DFT results

Calculations on cyclo[CCCHCHCH] adsorbed on Mo(110) precovered with 10.7 O per nm² (1.12 nm² surface supercell) with r2SCAN+rVV10//rev-vdW-DF2 (remark: the same calculation in rev-vdW-DF2 missed its lab check on clean surfaces; the layer has a lower arrangement that the search missed) yield a formation energy relative to CH₄(g) and H₂(g) of 5.76 eV and a ΔE_ads relative to the clean surface (positive = weaker adsorption) of 1.13 eV.
With rev-vdW-DF2, we obtain for BH adsorbed on Ru(10-11) (remark: this method missed its lab check) a formation energy relative to BH₃(g) and H₂(g) of -2.44 eV.